Simulation summary

At the HSE06 with spin-orbit coupling where it matters, averaged at 300 K, over all directions level, Ag₂MgSn₂Cl₈ in C2 shows an average effective mass of holes with the HSE06 hybrid functional of 4.47 m_e.

According to HSE06 with spin-orbit coupling where it matters, averaged at 300 K, over all directions, ZnInGaP₄H₄ in I-4 has an average effective mass of holes with the HSE06 hybrid functional of 0.84 m_e.

According to HSE06 with spin-orbit coupling where it matters, averaged at 300 K, over all directions, SrCaAl₄Te₈ in P422 (carriers: holes) has an average effective mass of holes with the HSE06 hybrid functional of 0.51 m_e.

At the HSE06 with spin-orbit coupling where it matters, averaged at 300 K, over all directions level, Al₂S₃ in R-3c shows an average effective mass of holes with the HSE06 hybrid functional of 0.89 m_e.